Calculated properties

## C1 Ge1 Hf2 (P4/mmm)
DFT (r2SCAN) results
average volume per atom: 16.2 Å³ per atom

## Sc2MnFeAu8 (I4/mmm)
PET-OMat-S (machine-learned potential) results
average volume per atom: 17.7 Å³ per atom

## As1 Co2 S2 Sb1 (P21)
SCAN0 results
average volume per atom: 15.3 Å³ per atom

## ordered Na0.5Li0.5CaAs0.5P0.5 (Pmm2), superlattice, 1/1 stacking
DFT (PBEsol) results
average volume per atom: 24.6 Å³ per atom

## titanium vanadium carbide Ti2V3C4 (C2/m), P = 12 GPa
PET-OMAD-S (machine-learned potential) results
average volume per atom: 9.6 Å³ per atom

## titanium tin selenide TiSn3Se8 (P2/m)
rVV10 results
average volume per atom: 26.0 Å³ per atom

## mercury tin selenide HgSnSe (Cmme), biaxially strained by -1% in the (001) plane
rVV10 results
average volume per atom: 28.1 Å³ per atom

## SrCaAuCu intermetallic (Amm2)
DFT (LDA) results
average volume per atom: 24.7 Å³ per atom

## ScTeSe (Cm)
DFT (r2SCAN) results
average volume per atom: 24.6 Å³ per atom

## Ca2Zn2SiAl (P-6m2)
PET-OMAD-S (machine-learned potential) results
average volume per atom: 21.0 Å³ per atom

## Br1 C2 N1 O1 (P-1)
SevenNet-0+D3(BJ) (machine-learned potential) results
remark: doubtful: it relaxed to a cell whose proportions differ from the given one's by over 8%
average volume per atom: 17.6 Å³ per atom

## Ge5 Si1 (I-4m2), biaxially strained by +0.8% in the (001) plane
hybrid DFT (HSE06) results
average volume per atom: 22.5 Å³ per atom